dehydrated a-SiO2 (strained, exposed Si sites, 1.4 free OH nm⁻²), C atom (bonded to 2 H and 2 C) of intact adsorbed EtCOOH, adsorbed at a surface density of 0.69 × 10¹⁴ per cm²
functional: HSE06 ΔSCF on r2SCAN+rVV10 geometries
remark: its lab check passed, but had no case like this; one small patch, and a learned potential made the glass; the surface is metastable, as it has a lower form; at best metastable, as a reacted form is lower
C 1s BE (vs. E_vac of the adsorbate-free surface, one-point calibration to experiment): 292.12 eV

Ru(0001), with a full layer of H in fcc hollows, C atom (in C5H9N2, which has no bond to the surface; bonded to 3 H and N; one of 2 alike) of reacted 1,3-dimethylimidazol-2-ylidene (turned into C5H9N2 (with H from the slab, with no bond to the surface)), coverage 0.99 per nm²
functional: r2SCAN ΔSCF on r2SCAN+rVV10 geometries
remark: its lab check passed, but had no case like this; other products may be lower; the hole is probably overscreened in this small cell; a charge-transfer final state, so the main line may lie higher
C 1s core-level binding energy relative to E_F (calibrated against one experimental peak): 287.44 eV